Computed values

3C-SiC (F-43m), Pd on Si's site, charge +2, no free-carrier scattering by r²SCAN + T-matrix and Boltzmann transport (remark: this method missed its lab check on dopants that give free carriers; the defect's scattering is probably a little low; may not be converged in the phonon mesh) => defect density threshold for 10% suppression of κph at T = 300 K 2e+18 cm⁻³, defect density threshold for 50% suppression of κph at T = 300 K 5.7e+19 cm⁻³